DFT results

When TaWO4 (100) in Cmmm, No. 65 (10.5-Å-thick slab) is calculated with PBE (remark: doubtful: it includes the strain energy of another functional's geometry), the specific surface energy is 1.49 J/m2.

We ran SevenNet-l3i5+D3(BJ) (machine-learned potential) on the (001) surface of Na4SnS4 in P-421c (7.0 Å film) and found that its specific surface energy is 0.52 J/m2.

When AlVC2 (11-20) in P3m1, No. 156 (5.1-Å-thick slab) is calculated with rev-vdW-DF2 (remark: doubtful: it includes the strain energy of another functional's geometry), the specific surface energy is 2.08 J/m2.

We ran PET-OMat-S (machine-learned potential) on W5Mo2 (001) in C2/m, No. 12 (10.5-Å-thick slab) and found that its specific surface energy is 3.23 J/m2.